Simulation summary

r²SCAN predicts that a neutral Ti vacancy defect in orthorhombic NbTiSi<sub>4</sub> in #38 (30-atom supercell) has a mean radial displacement of the defect's first coordination shell (positive outward) of -0.101 Å and a largest displacement magnitude among host-lattice atoms of 0.167 Å.
r²SCAN gives a neutral Ga vacancy defect in calcite-type GaBO<sub>3</sub> (40-atom supercell) a mean radial displacement of the defect's first coordination shell (positive outward) of 0.121 Å and a largest displacement magnitude among host-lattice atoms of 0.132 Å.
PBEsol gives a neutral Si vacancy defect in orthorhombic ZnMgSiO<sub>4</sub> in #24 (28-atom supercell) a mean radial displacement of the defect's first coordination shell (positive outward) of 0.198 Å and a largest displacement magnitude among host-lattice atoms of 0.575 Å.
PBEsol gives a neutral As vacancy defect (site 1 of 3) in monoclinic Ga<sub>5</sub>As<sub>3</sub>Sb<sub>2</sub> in #8 (30-atom supercell) a mean radial displacement of the defect's first coordination shell (positive outward) of -0.357 Å and a largest displacement magnitude among host-lattice atoms of 0.926 Å.
PBE predicts that a neutral Ti vacancy defect (site 1 of 3) in tetragonal Ti<sub>3</sub>SrBa<sub>2</sub>O<sub>9</sub> in #99 (30-atom supercell) has a mean radial displacement of the defect's first coordination shell (positive outward) of 0.116 Å and a largest displacement magnitude among host-lattice atoms of 0.213 Å.
r²SCAN gives a neutral N vacancy (site 2 of 4) in Hf2Zr3CN4 in Cm (30-atom cell) a mean radial displacement of the defect's first coordination shell (positive outward) of 0.060 Å and a largest displacement magnitude among host-lattice atoms of 0.081 Å.
r²SCAN gives a neutral Ru vacancy (next to 3 Pt and 9 Ru) in Ru3Pt in Imm2 (36-atom cell) a mean radial displacement of the defect's first coordination shell (positive outward) of -0.013 Å and a largest displacement magnitude among host-lattice atoms of 0.057 Å.
PBEsol gives a neutral P vacancy defect in trigonal Al<sub>2</sub>NP in #156 ((0001) biaxial strain ε = -2% (indexed on the ordered crystal's axes), 36 atoms per cell) a mean radial displacement of the defect's first coordination shell (positive outward) of -0.215 Å and a largest displacement magnitude among host-lattice atoms of 0.332 Å.
r²SCAN predicts that a neutral F vacancy defect in rutile MnF<sub>2</sub> (24-atom supercell) has a mean radial displacement of the defect's first coordination shell (positive outward) of -0.104 Å and a largest displacement magnitude among host-lattice atoms of 0.159 Å.
PBEsol gives a neutral Ga vacancy defect in tetragonal Ga<sub>2</sub>FeTe<sub>4</sub> in #111 (28-atom supercell) (remark: not the ground state) a mean radial displacement of the defect's first coordination shell (positive outward) of -0.479 Å and a largest displacement magnitude among host-lattice atoms of 0.664 Å.
PBEsol gives a neutral Sc antisite on the In site in orthorhombic InSc<sub>2</sub>N<sub>3</sub> in #71 (+2.4% biaxial strain in the (001) plane (cubic {110}), 30-atom supercell) a mean radial displacement of the defect's first coordination shell (positive outward) of -0.062 Å and a largest displacement magnitude among host-lattice atoms of 0.096 Å.
PBEsol gives a neutral Cs vacancy defect in cubic PbCdCs<sub>2</sub>F<sub>6</sub> in #225 (40-atom supercell) a mean radial displacement of the defect's first coordination shell (positive outward) of 0.175 Å and a largest displacement magnitude among host-lattice atoms of 0.176 Å.